1. D022 VPt3: WC density of states within about 0.2 eV of the Fermi level 0.935 states/eV per atom, mean Fermi velocity 3.081 10⁵ m/s, spin polarisation near the Fermi level 29.50 %, largest spin moment on one atom 0.607 μB [measured: VPt3 (phase not stated): ordered moment 1 μB (for V, 1.7 K, atomically ordered)]